First-principles data

Y3Pd4Ga4 [#12], Sn dopant on a Ga site (SnGa), 1/12 substitution by r²SCAN => substitution energy E_sub 0.28 eV
Na2Li2HfO4 [#12] by DSH => computed widest band gap in the vicinity of the Fermi level 6.634 eV, computed E_LUMO − E_HOMO 6.634 eV
Ba3Pt4Sn4 [#217] by r²SCAN => Poisson's ratio (Voigt–Reuss–Hill average) 0.412
PdPt3Si4 [#6] by r²SCAN => average distance between Pt and its 10 nearest neighbours 2.674 Å, average distance between Pd and its 10 nearest neighbours 2.674 Å
In3Ga3SeTe5 [#8], 2D sheet, layer number N = 1 by PET-OMAD-S+D3(BJ) (machine-learned potential) => cleaving energy 0.51 J m⁻²
La2Pt2Au [P4/mbm], (100) surface, 11.5 Å film by vdW-DF2 (remark: doubtful: it includes the strain energy of another functional's geometry) => surface formation energy 0.93 J m⁻²
Bi2Se2Te, I dopant on a Se site (ISe) (6-fold site) in a sheet, 1/14 substitution by LDA => computed widest band gap in the vicinity of the Fermi level 0.720 eV, computed E_LUMO − E_HOMO 0.000 eV
Rb2OsF6 [#225], neutral F interstitial (F(i)), supercell of 36 atoms by r²SCAN => spin polarisation of the electronic states near the Fermi level -95.96 %, total magnetic moment per cell 7 Bohr magnetons, largest single-site spin moment (m_max) 1.273 Bohr magnetons
YPdAs [#62], (100)-oriented surface, t_film = 10.4 Å by HISS+SOC => computed smallest valence-to-conduction band gap at the same k-point 0.147 eV
CoPtNi2SiGe [Imm2] by LDA => computed electronic band gap 0.00 eV
Hf4NbMoC5N [#1] by r²SCAN => ΔE_f -0.81 eV per atom
NaCl [Immm], under +0.75% of biaxial strain in the (110) plane by PBEsol => length of lattice vector a 3.926 Å, cell length b 3.997 Å, unit cell dimension c 5.653 Å